Simulation summary

## rhombohedral Ca₃CoScO₆ in R3̄c, No. 167, for T = 300 K
r²SCAN+U results
median free path (heat carriers): 21 nm
median speed (heat carriers): 4.2 km/s
median lifetime (heat carriers): 5.0 ps

## hexagonal Ba₅Bi₃ in P6₃/mcm, No. 193, for T = 300 K
r²SCAN+rVV10 results
median free path (heat carriers): 4.0 nm
median speed (heat carriers): 0.99 km/s
median lifetime (heat carriers): 4.3 ps

## hexagonal Li₈CoO₆ in P6₃cm, No. 185, for T = 300 K
r²SCAN+U results
median free path (heat carriers): 34 nm
median speed (heat carriers): 4.3 km/s
median lifetime (heat carriers): 6.5 ps

## Cr2(PO4)I in P21/c, at 300 K
r²SCAN+U results
median free path (heat carriers): 6.0 nm
median speed (heat carriers): 2.0 km/s
median lifetime (heat carriers): 4.1 ps